DFT results

| compound | space group | case | method | result |
|---|---|---|---|---|
| Ta2Mo5 | C2/m | - | PET-OMAD-S (machine-learned potential) | lowest zone-center optical phonon frequency (negative if imaginary) 107.3 cm-1 |
| C16H6S6 | C2/c | pressurized to 1.5 GPa | HSE06+D3(BJ) | calculated Eg 1.96 eV |
| MnFePtNi9 | P4mm | -1.2% biaxial strain parallel to (001) | DFT-PBEsol | (001) out-of-plane strain 1.406 % |
| orthorhombic bismuth selenide | - | +0.75% uniaxial deformation along [010] | DFT-PBEsol | E_strained − E_unstrained 0.260 meV per atom; σ (uniaxial, tension positive) 0.414 GPa |